Computed values

| formula | space group | method | result |
|---|---|---|---|
| monoclinic Ca1 Te6 Y5 | C2/m, monoclinic | r2SCAN+rVV10 | unscreened plasma energy of free electrons 4.08 eV; least unscreened plasma energy over polarisations 3.63 eV; lowest plasmon 15.77 eV; plasmonic quality −ε1/ε2 at 633 nm 0.31; sunlight absorbed by an opaque piece 46 %; daylight through a 10 nm film 80 % |
| tetragonal Ni2 Ru1 V1 | P4/mmm, tetragonal | r²SCAN | unscreened plasma energy of free electrons 3.99 eV; least unscreened plasma energy over polarisations 3.40 eV; lowest plasmon 9.27 eV; plasmonic quality −ε1/ε2 at 633 nm 0.17; sunlight absorbed by an opaque piece 31 %; daylight through a 10 nm film 9 % |
| tetragonal Ag2 Ba2 Sr1 | P4/mbm, tetragonal | r²SCAN | unscreened plasma energy of free electrons 2.23 eV; lowest plasmon 4.55 eV; width of clear window above plasmon 0.00 eV; plasmonic quality −ε1/ε2 at 633 nm 0.93; sunlight absorbed by an opaque piece 39 %; daylight through a 10 nm film 51 % |
| tetragonal Al11 Ti4 Zn1 | P4mm, tetragonal | r²SCAN | unscreened plasma energy of free electrons 3.56 eV; least unscreened plasma energy over polarisations 2.46 eV; lowest plasmon 16.46 eV; sunlight absorbed by an opaque piece 44 %; daylight through a 10 nm film 17 %; width of hyperbolic range 0.00 eV |
| tetragonal Pt2 Rh1 V1 | P4/mmm, tetragonal | r²SCAN | unscreened plasma energy of free electrons 5.28 eV; least unscreened plasma energy over polarisations 5.00 eV; sunlight absorbed by an opaque piece 33 %; daylight through a 10 nm film 9 %; width of hyperbolic range 0.00 eV; mean interband ε2 from 800 to 2500 nm 48 |
| cubic Ba2 Ir1 O6 Sc1 | Fm-3m, cubic | r²SCAN | unscreened plasma energy of free electrons 2.01 eV; lowest plasmon 0.98 eV; width of clear window above plasmon 0.97 eV; sunlight absorbed by an opaque piece 78 %; daylight through a 10 nm film 70 %; mean interband ε2 from 800 to 2500 nm 0.32 |
| tetragonal Cu4 Ga3 La2 Zn1 | P-4m2, tetragonal | r²SCAN | unscreened plasma energy of free electrons 4.39 eV; least unscreened plasma energy over polarisations 3.77 eV; lowest plasmon 13.05 eV; plasmonic quality −ε1/ε2 at 633 nm 0.53; sunlight absorbed by an opaque piece 35 %; daylight through a 10 nm film 34 % |
| tetragonal Ir2 Ni1 W1 | I4/mmm, tetragonal | r²SCAN | unscreened plasma energy of free electrons 5.40 eV; least unscreened plasma energy over polarisations 5.22 eV; sunlight absorbed by an opaque piece 38 %; daylight through a 10 nm film 15 %; width of hyperbolic range 0.00 eV; mean interband ε2 from 800 to 2500 nm 46 |
| Rh2ZrIn | I4/mmm | r²SCAN | unscreened plasma energy of free electrons 4.52 eV; least unscreened plasma energy over polarisations 1.92 eV; lowest plasmon 13.51 eV; sunlight absorbed by an opaque piece 45 %; daylight through a 10 nm film 24 %; width of hyperbolic range 0.00 eV |
| hexagonal C3 Ga1 Nb2 Ti2 | P6_3/mmc, hexagonal | r²SCAN | unscreened plasma energy of free electrons 2.97 eV; lowest plasmon 17.67 eV; sunlight absorbed by an opaque piece 43 %; daylight through a 10 nm film 19 %; width of hyperbolic range 0.00 eV; mean interband ε2 from 800 to 2500 nm 35 |
| orthorhombic Ca4 In1 Si3 | Pmm2, orthorhombic | r²SCAN | unscreened plasma energy of free electrons 2.45 eV; least unscreened plasma energy over polarisations 0.60 eV; lowest plasmon 12.82 eV; sunlight absorbed by an opaque piece 58 %; daylight through a 10 nm film 32 %; width of hyperbolic range 0.34 eV |
| orthorhombic Sb2 Sc1 Y1 | Pmmn, orthorhombic | r2SCAN+rVV10 | unscreened plasma energy of free electrons 2.46 eV; lowest plasmon 15.22 eV; sunlight absorbed by an opaque piece 57 %; daylight through a 10 nm film 32 %; width of hyperbolic range 0.00 eV; mean interband ε2 from 800 to 2500 nm 10 |
| orthorhombic Ni1 Pt2 Zn1 | Cmmm, orthorhombic | r²SCAN | unscreened plasma energy of free electrons 6.11 eV; least unscreened plasma energy over polarisations 5.58 eV; plasmonic quality −ε1/ε2 at 633 nm 0.31; sunlight absorbed by an opaque piece 33 %; daylight through a 10 nm film 21 %; width of hyperbolic range 0.00 eV |
| orthorhombic Ge4 Y2 Zn3 | Cmce, orthorhombic | r²SCAN | unscreened plasma energy of free electrons 4.38 eV; least unscreened plasma energy over polarisations 2.78 eV; lowest plasmon 15.06 eV; plasmonic quality −ε1/ε2 at 633 nm 0.06; sunlight absorbed by an opaque piece 37 %; daylight through a 10 nm film 18 % |
| ScPd | Pm-3m | r²SCAN | unscreened plasma energy of free electrons 6.77 eV; lowest plasmon 10.72 eV; plasmonic quality −ε1/ε2 at 633 nm 0.98; sunlight absorbed by an opaque piece 37 %; daylight through a 10 nm film 60 %; mean interband ε2 from 800 to 2500 nm 8.8 |
| orthorhombic Al3 Cu3 Hf1 Zr2 | Amm2, orthorhombic | r²SCAN | unscreened plasma energy of free electrons 1.97 eV; least unscreened plasma energy over polarisations 1.88 eV; lowest plasmon 15.75 eV; sunlight absorbed by an opaque piece 42 %; daylight through a 10 nm film 20 %; width of hyperbolic range 0.00 eV |